Task: estimate the DFT (r2SCAN) result for monoclinic CuSn(PO4)2 (space group P21/m, no. 11).
Answer: C46 12.8 GPa